First-principles data

Within PBEsol, Bi2O3 in R-3c (on the lattice of Cr2O3) is found to have a mean NN distance of 1.848 Å and an avg. NN distance at the Bi site (6 neighbors) of 2.060 Å.

Al3As2PO12 in C2 (+1.6% [001] uniaxial strain, lateral dimensions fixed) was studied in PBE, where its mean NN distance equals 1.668 Å, its minimum distance from O to its nearest neighbors equals 1.538 Å and its maximum first-shell bond length around oxygen equals 1.771 Å.

Sn4S7Se in R3m ((0001) plane strained biaxially by +3.6%, remaining dimensions unchanged) was studied in PBEsol, where its mean NN distance equals 2.603 Å, its minimum distance from Se to its nearest neighbors equals 2.733 Å and its maximum first-shell bond length around selenium equals 2.733 Å.

Within PBEsol, Hf2N2O in Cm (applied [010]–[100] shear of +6.75%) is found to have a mean NN distance of 2.089 Å, a minimum distance from Hf to its nearest neighbors of 2.030 Å and a maximum first-shell bond length around hafnium of 2.678 Å.

orthorhombic MgSiN2 ((010) plane strained biaxially by +3%, remaining dimensions unchanged) was studied in PBEsol, where its mean NN distance equals 1.855 Å, its minimum distance from Mg to its nearest neighbors equals 2.114 Å and its maximum first-shell bond length around magnesium equals 2.186 Å.

Within PBEsol, the Mn-Co-Ni compound MnCoNi2 in Pmmm ((001) plane strained biaxially by -2.4%, remaining dimensions unchanged) (remark: not the ground state) is found to have a mean NN distance of 2.410 Å and a maximum first-shell bond length around nickel of 2.511 Å.

Zn2SSe in P3m1 ((0001) plane strained biaxially by +3%, remaining dimensions unchanged) was studied in PBE, where its mean NN distance equals 2.433 Å, its minimum distance from S to its nearest neighbors equals 2.387 Å and its maximum first-shell bond length around sulfur equals 2.454 Å.

Zr2GeSiO8 in I-4 (-3.6% uniaxial strain along [001], other dimensions held) was studied in PBEsol, where its mean NN distance equals 1.780 Å, its minimum distance from Ge to its nearest neighbors equals 1.760 Å and its maximum first-shell bond length around germanium equals 1.760 Å.

the scandium aluminum nitride Sc4AlN5 in Immm ((001) plane strained biaxially by +4.5%, remaining dimensions unchanged) was studied in r2SCAN, where its mean NN distance equals 2.228 Å, its minimum distance from Al to its nearest neighbors equals 2.176 Å and its maximum first-shell bond length around aluminum equals 2.330 Å.

the Fe-Pt-Ni compound FePtNi6 in P4/mmm (applied [110]–[001] shear of +3.6%) was studied in PBEsol, where its mean NN distance equals 2.443 Å, its minimum distance from Ni to its nearest neighbors equals 2.420 Å and its maximum first-shell bond length around nickel equals 2.599 Å.

Within PBEsol, a 2D form of Bi2SbAsSe3Te3 (ε_biax = -1% in plane) is found to have a mean NN distance of 2.809 Å, a z_max − z_min of the atomic positions of 7.364 Å, a minimum distance from Bi to its nearest neighbors of 2.820 Å and a maximum first-shell bond length around bismuth of 3.234 Å.

Within PBEsol, Cd3SeTe2 in I-4m2 ((001) plane strained biaxially by +1.6%, remaining dimensions unchanged) is found to have a mean NN distance of 2.763 Å, a minimum distance from Se to its nearest neighbors of 2.701 Å and a maximum first-shell bond length around selenium of 2.701 Å.

Within LDA, the rubidium telluride Rb2Te in Fm-3m (in the K2Te lattice) is found to have a mean NN distance of 3.438 Å and an avg. NN distance at the Rb site (4 neighbors) of 3.438 Å.

Within PBEsol, Sc2AsN in Cm (in the Ga2AsN lattice) is found to have a mean NN distance of 2.125 Å and a d_avg (Sc site to first-shell neighbours) of 2.023 Å.

Ge2SbAuTe5 in P3m1 (+2% biaxial strain in the (0001) plane, other dimensions held) was studied in rev-vdW-DF2, where its mean NN distance equals 2.975 Å, its minimum distance from Ge to its nearest neighbors equals 2.988 Å and its maximum first-shell bond length around germanium equals 3.054 Å.

Within PBEsol, B2 AlNi (in the NiMn lattice) is found to have a mean NN distance of 2.485 Å and an avg. NN distance at the Al site (8 neighbors) of 2.485 Å.

Within r2SCAN, α-quartz-type AlPO4 (-0.8% (11-20) biaxial strain) (remark: doubtful) is found to have a mean NN distance of 1.559 Å and an ε⊥ (normal to the (11-20) plane) of 0.291 %.

Within PBEsol, Al2Ga2N3Sb in Pm (in the Ga2Al2N3As lattice) is found to have a mean NN distance of 1.970 Å and an avg. NN distance at the Sb site (4 neighbors) of 2.478 Å.

the magnesium mercury telluride Mg2Hg3Te5 in Imm2 (applied [100]–[010] shear of +2.25%) was studied in PBEsol, where its mean NN distance equals 2.798 Å, its minimum distance from Te to its nearest neighbors equals 2.786 Å and its maximum first-shell bond length around tellurium equals 2.827 Å.

the Be-Ti compound Be3Ti in R-3m (+2.4% [11-20] uniaxial strain, lateral dimensions fixed) was studied in PBEsol, where its mean NN distance equals 2.260 Å, its minimum distance from Be to its nearest neighbors equals 2.137 Å and its maximum first-shell bond length around beryllium equals 2.292 Å.

Mg2GeZn2O5 in R3m (in the Mg2CdZn2O5 lattice) was studied in PBE, where its mean NN distance equals 2.020 Å and its avg. NN distance at the Ge site (4 neighbors) equals 2.224 Å.

InGa2P3 in I-4m2 (+6.75% shear strain between [100] and [001]) was studied in PBEsol, where its mean NN distance equals 2.372 Å, its minimum distance from Ga to its nearest neighbors equals 2.339 Å and its maximum first-shell bond length around gallium equals 2.409 Å.

CuPt-ordered AlGaAs2 (+3.6% [0001] uniaxial strain, lateral dimensions fixed) was studied in PBEsol, where its mean NN distance equals 2.483 Å, its minimum distance from Ga to its nearest neighbors equals 2.486 Å and its maximum first-shell bond length around gallium equals 2.524 Å.

Within r2SCAN, the rubidium palladium selenide Rb2Pd3Se4 in Fddd (+1% [010] uniaxial strain, lateral dimensions fixed) is found to have a mean NN distance of 2.741 Å, a minimum distance from Pd to its nearest neighbors of 2.469 Å and a maximum first-shell bond length around palladium of 2.480 Å.

Within PBE, PTaO4 in Cmcm (in the PVO4 lattice) is found to have a mean NN distance of 1.624 Å and an avg. NN distance at the Ta site (6 neighbors) of 2.112 Å.

Mo7Rh3 in P3m1 (on the lattice of Ru7Rh3) was studied in PBEsol, where its mean NN distance equals 2.597 Å and its avg. NN distance at the Mo site (12 neighbors) equals 2.679 Å.

ZrCu in P4/nmm (on the lattice of ZrAg) was studied in PBEsol, where its mean NN distance equals 2.814 Å and its avg. NN distance at the Cu site (14 neighbors) equals 3.067 Å.

Si3CGe2 in P3m1 ((0001) plane strained biaxially by +2.25%, remaining dimensions unchanged) was studied in PBEsol, where its mean NN distance equals 2.177 Å, its minimum distance from C to its nearest neighbors equals 1.909 Å and its maximum first-shell bond length around carbon equals 1.909 Å.

the titanium niobium boride Ti3NbB4 in Pm ((010) plane strained biaxially by -3.6%, remaining dimensions unchanged) was studied in PBE, where its mean NN distance equals 2.064 Å, its minimum distance from Nb to its nearest neighbors equals 2.328 Å and its maximum first-shell bond length around niobium equals 2.454 Å.

Zn2Mg2S3Se in P3m1 ((0001) plane strained biaxially by +1.6%, remaining dimensions unchanged) was studied in PBEsol, where its mean NN distance equals 2.413 Å, its minimum distance from S to its nearest neighbors equals 2.337 Å and its maximum first-shell bond length around sulfur equals 2.477 Å.

InSbPAs in Pmm2 (in the InGaPAs lattice) was studied in PBE, where its mean NN distance equals 2.488 Å and its avg. NN distance at the Sb site (4 neighbors) equals 2.572 Å.

HgZn3S3Se in Pm (in the Cd3HgS3Se lattice) was studied in PBEsol, where its mean NN distance equals 2.527 Å and its avg. NN distance at the Zn site (4 neighbors) equals 2.525 Å.